Simulation summary

An F atom (bonded to 2 Al of the surface) of reacted SF4 (split into S (on Al and Ni), 2 × F (on Al and Ni) and 2 × F (on Al)) on pristine NiAl (110) facet (areal coverage of 1.08 per square nanometer) was studied in r2SCAN+rVV10 (remark: other products may be lower), where its shortest F(adsorbate)–Al(surface) bond length equals 1.82 Å, its F-Al bond length to surface (max) equals 1.94 Å and its height h above the top non-H atom of the adsorbate-free slab equals 1.5 Å.

An F atom (bonded to 2 Al of the surface) of reacted SnF4 (split into F3HOSn (with OH from the slab, on O) and F (on Al)) on hydroxylated α-Al2O3(0001) slab carrying 15.3 bridging OH groups per square nanometer of surface (areal coverage of 0.73 per square nanometer) was studied in r2SCAN+rVV10 (remark: other products may be lower), where its shortest F(adsorbate)–Al(surface) bond length equals 1.77 Å, its F-Al bond length to surface (max) equals 1.96 Å and its height h above the top non-H atom of the adsorbate-free slab equals -0.1 Å.